Calculated properties

crystal  space group  system  theory  remark  result
BaCuSn  P63/mmc  -  DFT-LDA  -  near-Fermi-level density of states (DOS, window half-width ≈ 0.2 eV) 0.795 states/eV per atom
NbFe2In  Fm-3m  (110)-plane biaxial strain: -1%  OFR2  -  near-Fermi-level density of states (DOS, window half-width ≈ 0.2 eV) 0.235 states/eV per atom; average band velocity magnitude at E_F 1.424 10⁵ m/s; E_strain 3.980 meV per atom; average in-plane stress (tensile positive) -4.253 GPa
Y2CuAu  Fm-3m  on the lattice of Y2CuGa  HSE  -  near-Fermi-level density of states (DOS, window half-width ≈ 0.2 eV) 0.451 states/eV per atom; average band velocity magnitude at E_F 5.818 10⁵ m/s
Au2Al3  P-3m1  in the Pt2Al3 lattice  r2SCAN+D3(BJ)  -  near-Fermi-level density of states (DOS, window half-width ≈ 0.2 eV) 0.214 states/eV per atom; free-carrier plasma energy averaged over all directions 6.377 eV; ħω_p,ab 6.744 eV; Drude plasma energy ħω_p along the c axis 5.571 eV; ⟨ρλ⟩ (orientational average) 13.51 10⁻¹⁶ Ω m²; basal-plane ρλ 12.16 10⁻¹⁶ Ω m²
MnFeAl2  P4/mmm  under biaxial strain of +2% in the (100) plane, other dimensions fixed  r2SCAN-L  -  near-Fermi-level density of states (DOS, window half-width ≈ 0.2 eV) 0.672 states/eV per atom; average band velocity magnitude at E_F 2.703 10⁵ m/s; spin polarisation of the electronic states near the Fermi level -55.09 %; largest on-site spin moment 2.465 μB
Sc2ZnGa  P4/mmm  -  r²SCAN  -  near-Fermi-level density of states (DOS, window half-width ≈ 0.2 eV) 0.607 states/eV per atom; average band velocity magnitude at E_F 3.852 10⁵ m/s; free-carrier plasma energy averaged over all directions 3.953 eV; ħω_p,ab 3.952 eV; Drude plasma energy ħω_p along the c axis 3.954 eV; ⟨ρλ⟩ (orientational average) 14.29 10⁻¹⁶ Ω m²
SnGe4  R3m  +0.8% uniaxial strain along [0001]  r²SCAN  -  near-Fermi-level density of states (DOS, window half-width ≈ 0.2 eV) 0.034 states/eV per atom; E_strain 0.652 meV per atom; longitudinal stress in uniaxial tension (+) or compression (−) 1.018 GPa
AlLaSn  P4/nmm  -  r²SCAN  -  near-Fermi-level density of states (DOS, window half-width ≈ 0.2 eV) 0.626 states/eV per atom; Drude plasma energy ħω_p along the c axis 2.248 eV; ⟨ρλ⟩ (orientational average) 21.78 10⁻¹⁶ Ω m²; basal-plane ρλ 18.13 10⁻¹⁶ Ω m²; c-axis resistivity scaling figure of merit (ρ_0λ) 36.51 10⁻¹⁶ Ω m²
Ca2AgCd  P4/mmm  -  r2SCAN+SOC  -  near-Fermi-level density of states (DOS, window half-width ≈ 0.2 eV) 0.714 states/eV per atom
Ag4Al  Immm  pressurized to 15 GPa  GAM  -  near-Fermi-level density of states (DOS, window half-width ≈ 0.2 eV) 0.237 states/eV per atom
Mo5W4  P-3m1  -  GGA-PBEsol  -  near-Fermi-level density of states (DOS, window half-width ≈ 0.2 eV) 0.521 states/eV per atom
NbLiCu4  F-43m  -  r²SCAN  -  near-Fermi-level density of states (DOS, window half-width ≈ 0.2 eV) 0.650 states/eV per atom; free-carrier plasma energy averaged over all directions 3.136 eV; ⟨ρλ⟩ (orientational average) 14.30 10⁻¹⁶ Ω m²
Ti3Pd5  P4/mmm  -  r2SCAN+SOC  -  near-Fermi-level density of states (DOS, window half-width ≈ 0.2 eV) 0.620 states/eV per atom
Sc2RuIn  P4/mmm  pressurized to 1.5 GPa  mBEEF  -  near-Fermi-level density of states (DOS, window half-width ≈ 0.2 eV) 0.346 states/eV per atom; average band velocity magnitude at E_F 5.679 10⁵ m/s
Ti2GaO  R3m  -  HISS  -  near-Fermi-level density of states (DOS, window half-width ≈ 0.2 eV) 0.479 states/eV per atom; average band velocity magnitude at E_F 2.987 10⁵ m/s
Co3NiRu4  Im-3m  -  DFT-LDA  -  near-Fermi-level density of states (DOS, window half-width ≈ 0.2 eV) 1.735 states/eV per atom; spin polarisation of the electronic states near the Fermi level -49.46 %; largest on-site spin moment 1.031 μB
TiLi  P4/nmm  -  optB88-vdW  -  near-Fermi-level density of states (DOS, window half-width ≈ 0.2 eV) 0.954 states/eV per atom; average band velocity magnitude at E_F 2.604 10⁵ m/s
Ti2Te  P6_3/mmc  -  rev-vdW-DF2  -  near-Fermi-level density of states (DOS, window half-width ≈ 0.2 eV) 0.788 states/eV per atom
gray tin (Sn)  -  under biaxial strain of +4.5% in the (001) plane, other dimensions fixed  r²SCAN  -  near-Fermi-level density of states (DOS, window half-width ≈ 0.2 eV) 0.076 states/eV per atom; E_strain 38.64 meV per atom; average in-plane stress (tensile positive) 3.477 GPa
1T-NiTe2  -  -  HSE12s  -  near-Fermi-level density of states (DOS, window half-width ≈ 0.2 eV) 0.424 states/eV per atom; average band velocity magnitude at E_F 6.200 10⁵ m/s
La2ScCu  P4mm  -  SCAN  doubtful  near-Fermi-level density of states (DOS, window half-width ≈ 0.2 eV) 1.224 states/eV per atom
Co2RuSi2  I4/mmm  under biaxial strain of +2% in the (001) plane, other dimensions fixed  optB88-vdW  -  near-Fermi-level density of states (DOS, window half-width ≈ 0.2 eV) 1.228 states/eV per atom; spin polarisation of the electronic states near the Fermi level -22.85 %; largest on-site spin moment 0.421 μB
IrPd2Al4  Cmmm  -  optB88-vdW  -  near-Fermi-level density of states (DOS, window half-width ≈ 0.2 eV) 0.298 states/eV per atom
Zr2Nb2CO3  Cmmm  -  HSEsol  -  near-Fermi-level density of states (DOS, window half-width ≈ 0.2 eV) 0.299 states/eV per atom